With optB88-vdW on rev-vdW-DF2 geometries, we obtain for an ordered monolayer of the phosphonic acid C18H39O3P (R-PO(OH)2 → RPO3H* + ½ H2, R = octadecyl) on adsorbate-free θ-phase TaN(0001) with Ta as the top layer (Γ = 3.84 molecules nm⁻², 2/cell) (remark: not checked against measurements; the uncoated surface has a lower, rebuilt form; a head's P has sunk onto the metal, so it's no plain phosphonate; a packing that reacted further is lower, so the layer may not last; a proton has passed between the heads, so the equation gives their average form) an average reaction energy per adsorbate (uncoated surface and gas as reference, negative = favourable) of -5.47 eV.
Calculations on a Si atom (in C4H13N2Si; bonded to H and 2 N, and to Ge of the surface) of the adsorbed product of the step Ge-H* + SiH(NMe2)3 → Ge-SiH(NMe2)2* + HNMe2 on Ge(100)-(2×1) with the dangling bond of every dimer atom saturated by one H (0.78 nm⁻² coverage) with HSE06 ΔSCF on r2SCAN+rVV10 geometries (remark: its lab check passed, but had no case like this; the product may have lower forms) yield a Si 2p3/2 binding energy (referenced to the vacuum level of the adsorbate-free surface, calibrated to one measured line) of 105.01 eV.
Calculations on an N atom (in C7H12HfNO; bonded to 2 C and Hf, and to Hf of the surface) of the adsorbed product of the step O-Hf(C5H5)(NMe2)2* + H2O → O-Hf(C5H5)(NMe2)(OH)* + HNMe2 (earlier: HfCp(NMe2)3 binds at O-H and loses NMe2 as HNMe2) on hydroxylated monoclinic HfO2(001) surface (7.6 bridging OH/nm²) (0.95 nm⁻² coverage) with HSE06 ΔSCF on r2SCAN+rVV10 geometries (remark: not checked against measurements; the product may have lower forms) yield a nitrogen 1s core-electron binding-energy shift relative to N bonded to 2 C and Hf in gaseous HfCp(NMe2)3, averaged over 3 such atoms of 0.09 eV.
Calculations on a complex of a substitutional N impurity at the O site and an In monovacancy in IGZO [P2/m, No. 10] (Ga and Zn ordered in rows, charge -1, spin 1/2, on the In site with 6 O at a mean 2.19 Å and the O site with 1 Ga and 3 In at a mean 2.15 Å, about C1 symmetry, nucleus: O with 1 N at 1.35 Å, 1 Zn at 2.10 Å and 1 In at 2.31 Å, part of the defect, 1.35 Å from the atom with the most spin) with DD-PBE0 on HSE06 geometries (remark: this charge is never the stable one) yield an isotropic hyperfine parameter a for ¹⁷O of -32.5 MHz, a ¹⁷O dipolar hyperfine coupling T (A∥ = a_iso + 2T) of -45.5 MHz, an oxygen-17 quadrupole coupling constant (QCC) of -11.5 MHz and an atomic spin population (Voronoi partitioning) of 0.254 electrons.
Calculations on W on Ga's site with added H near the interface of amorphous Al2O3 on β-Ga2O3(-201) (2.3 Å into β-Ga2O3 from interface 1) with TASK (remark: one site in one model; shallow levels aren't counted; the passivant doesn't stay bonded at the defect; its depth differs with its charge) yield a stable charge state at EF = VBM of β-Ga2O3 of 4 e and a preferred charge state for Fermi level at CBM (β-Ga2O3) of 0.00 e.
Calculations on Y,P-codoped polar orthorhombic Hf0.5Zr0.5O2 (Pca2₁) with 6.25% Y and 6.25% P on the cation sites (0 GPa, one Hf14Zr14Y2P2O64 quasirandom supercell, spatially uniform +P to −P switching, tetragonal pathway) with HSE06 on r2SCAN+rVV10 geometries (remark: not checked against measurements; the band's highest image may be no saddle; the tetragonal structure is distorted; the reversed state isn't stable) yield an energy barrier to the tetragonal phase of 33.3 meV per formula unit.
With LAK on r2SCAN geometries, we obtain for an O atom (bonded to 2 In and 1 Ga; to 3 In and 1 Ga without the defect; 3.46 Å from the defect) at an O vacancy holding one H (charge -1; as H on metal; the missing O was bonded to 2 In and 1 Ga; nearest metals Ga at 1.5 Å, In at 2.0 Å, In at 2.6 Å, In at 3.2 Å and Ga at 3.2 Å) in amorphous In-Ga oxide (In:Ga = 2:1) (remark: such values missed their lab check; a learned potential made the glass; it may ionize in a larger cell; metals trap two of the electrons, and in HSE06 such forms are almost never as stable as charge +1) a NQCC C_Q for ¹⁷O of 3.37 MHz.
With RPBE//rev-vdW-DF2, we obtain for the reaction Ru(Me-amd)2(CO)2* → Ru(CH3NC(CH3)NCH2)(Me-amd)(CO)2* + H* on Ru(0001) precovered with 5.7 NH per nm² (1.59 nm² cell, Me-amd: N,N'-dimethylacetamidinate) (remark: the reactant is unbound in this method, so this means little) an intrinsic activation energy of the surface step, from the adsorbed reactant of 0.53 eV.